SiH$_{3}$CH$_{3}$* dissociation to CH$_{3}$* and SiH$_{3}$* on the silicon-terminated (021) surface of C49-phase TiSi$_{2}$ (a < c < b setting)
functional: optB88-vdW//rev-vdW-DF2
remark: the same calculation in rev-vdW-DF2 missed its lab check
activation barrier from the adsorbed reactant: 1.56 eV
energy of the transition state relative to the gas-phase reactant: 1.21 eV

the reaction CHC(C)O* → CCO* + CH* on Rh(211) precovered with 16.9 O per nm², 1.07 nm² cell
functional: rev-vdW-DF2
remark: this method missed its lab check on clean surfaces' barriers; the surface itself rearranges; the layer rearranges into a higher form than its reference, and a lower one may exist; an adsorbed state may be short-lived; the layer has a lower arrangement that the search missed; may include a further rebuilding of the surface; the layer is metastable
activation barrier from the adsorbed reactant: 0.89 eV

the reaction CHCC(O)CCHCHC* → CCHCHCC(C)O* + CH* on Ir(111)
functional: optB88-vdW//rev-vdW-DF2
remark: the same calculation in rev-vdW-DF2 missed its lab check
activation barrier from the adsorbed reactant: 1.34 eV

CH$_{3}$C(ads) → CH$_{2}$C(ads) + H(ads) on the Mo(111) surface
functional: RPBE//rev-vdW-DF2
activation barrier from the adsorbed reactant: 0.38 eV

loss of the I ligand from Al(CH$_{3}$CH(CH$_{3}$)O)I* to form Al(CH$_{3}$CH(CH$_{3}$)O)* and I* on Al-terminated gamma-TiAl(110)
functional: rev-vdW-DF2
remark: this method missed its lab check; the top lies below the separated reactants or products
activation barrier from the adsorbed reactant: 0.66 eV

AlH$_{2}$* → AlH* + H* on the Al-terminated θ-CuAl$_{2}$(001) surface
functional: rev-vdW-DF2
remark: this method missed its lab check; the saddle is mainly another motion than the bond's breaking
activation barrier from the adsorbed reactant: 0.48 eV

dissociation of adsorbed H$_{2}$ into 2 adsorbed H atoms on Ni/Si-terminated NiSi(111)
functional: r²SCAN+rVV10//rev-vdW-DF2
remark: the same calculation in rev-vdW-DF2 missed its lab check
activation barrier from the adsorbed reactant: 0.09 eV
energy of the transition state relative to the gas-phase reactant: 0.03 eV

elementary step MoO$_{2}$I* → MoO$_{2}$* + I* on Si-terminated MoSi$_{2}$(10-11) (hexagonal phase)
functional: r²SCAN+rVV10//rev-vdW-DF2
remark: the same calculation in rev-vdW-DF2 missed its lab check; the barrier may be too low, as DFT didn't follow the whole path
activation barrier from the adsorbed reactant: 0.73 eV

the reaction SiH2Cl2* → SiHCl2* + H* on Si-terminated HfSi(210) (axes b < c < a)
functional: RPBE//rev-vdW-DF2
remark: it probably has a faster way to split
activation barrier from the adsorbed reactant: 0.23 eV
energy of the transition state relative to the gas-phase reactant: -0.42 eV

SiH$_{4}$(ads) → SiH$_{3}$(ads) + H(ads) on Si-terminated TaSi$_{2}$(10-12)
functional: optB88-vdW//rev-vdW-DF2
remark: the same calculation in rev-vdW-DF2 missed its lab check
activation barrier from the adsorbed reactant: 0.07 eV
energy of the transition state relative to the gas-phase reactant: -0.58 eV

SiHCH$_{2}$CHCH$_{2}$* fragmentation step giving CH$_{2}$CHCH$_{2}$* + SiH* on a CoSi(100) slab with an Co/Si mixed termination
functional: RPBE//rev-vdW-DF2
activation barrier from the adsorbed reactant: 1.11 eV

reaction Ru(EtCp)(dmpd)* → Ru(dmpd)* + (EtCp)* on Ru(0001) precovered with 0.6 (EtCp) per nm², 1.59 nm² cell, dmpd: 2,4-dimethylpentadienyl
functional: optB88-vdW//rev-vdW-DF2
remark: the same calculation in rev-vdW-DF2 missed its lab check on clean surfaces' barriers; DFT didn't follow the whole path; the saddle is mainly another motion than the bond's breaking
activation barrier from the adsorbed reactant: 1.15 eV

transfer of one CH$_{3}$CH(CH$_{2}$)CH$_{3}$ ligand from adsorbed Al(CH$_{3}$CH(CH$_{2}$)CH$_{3}$)2Br to the Al/Sc-terminated Al$_{3}$Sc(111) surface to leave adsorbed Al(CH$_{3}$CH(CH$_{2}$)CH$_{3}$)Br
functional: optB88-vdW//rev-vdW-DF2
remark: the same calculation in rev-vdW-DF2 missed its lab check
activation barrier from the adsorbed reactant: 0.64 eV
energy of the transition state relative to the gas-phase reactant: -1.40 eV

the reaction CH3CN* → CH2CN* + H* on Cu(111)
functional: rev-vdW-DF2
remark: this method missed its lab check
activation barrier from the adsorbed reactant: 1.30 eV
energy of the transition state relative to the gas-phase reactant: 0.83 eV

Mo(HI)(NH)I$_{3}$* dissociation to Mo(NH)I$_{3}$* + HI* on β-Mo$_{2}$N(001) (Mo/N termination)
functional: RPBE//rev-vdW-DF2
remark: the program warned about an electronic state; only an estimate, as no saddle converged
activation barrier from the adsorbed reactant: 0.04 eV

CH$_{4}$(ads) → CH$_{3}$(ads) + H(ads) on Al-terminated RuAl(100)
functional: rev-vdW-DF2
remark: this method missed its lab check
activation barrier from the adsorbed reactant: 1.49 eV
energy of the transition state relative to the gas-phase reactant: 1.38 eV